Crystal & Space group & Theory & Result \\
\hline
Ni8Ta & I4/mmm & r2SCAN meta-GGA & log moment slope with log volume 2.24; hydrostatic bulk modulus 227 GPa \\
Ca2LaNbO6 & Pc & r2SCAN meta-GGA & volume 13.6 Å³ per atom \\
Tc2VTi & Fm-3m & r2SCAN meta-GGA & formation energy -0.50 eV per atom \\
Nb3Pt4Al2 & C2/m & r2SCAN meta-GGA & elastic constant (C11) 311 GPa; elastic constant (C12) 161 GPa; elastic constant (C13) 190 GPa; elastic constant (C22) 379 GPa; elastic constant (C23) 146 GPa; elastic constant (C33) 324 GPa \\